DFT results

Task: estimate the DD-RSH-CAM result for Ge incorporated on the Sb sublattice (GeSb) in cubic ordered AlSb0.75As0.25 in P-43m, #215 (ordered alloy).
Answer: nearest-neighbour Ge–Al distance, charge state 0 2.49 Å and germanium displacement from the lattice site in the 0 charge state 0.04 Å